GaInSe3TeZn [P1] by evGW0@PBEsol => theoretical width of the largest electronic gap close to EF 1.878 eV, theoretical HOMO-LUMO gap 1.878 eV